Computed values

With r²SCAN+rVV10, we obtain for monoclinic Zn$_2$(SeO$_3$)Cl$_2$ (space group #14) a basal spacing of the crystal of 7.47 Å and a closest interlayer contact distance of 3.44 Å. Calculations on orthorhombic Sr$_6$RhIr (space group #38) with r²SCAN+rVV10 yield a basal spacing of the crystal of 6.87 Å and a closest interlayer contact distance of 4.32 Å. Calculations on orthorhombic La$_2$RuC (space group #71) with r²SCAN+rVV10 yield a basal spacing of the crystal of 7.18 Å and a closest interlayer contact distance of 4.53 Å. With r²SCAN+rVV10, we obtain for monoclinic copper indium thiophosphate (space group #9) a basal spacing of the crystal of 6.55 Å and a closest interlayer contact distance of 3.30 Å. Calculations on monoclinic NiIrSe$_4$ (space group #10) with r²SCAN+rVV10 yield a basal spacing of the crystal of 5.01 Å and a closest interlayer contact distance of 2.96 Å. With r²SCAN+rVV10, we obtain for rhombohedral tin ditelluride (space group #166) a basal spacing of the crystal of 6.26 Å and a closest interlayer contact distance of 3.55 Å.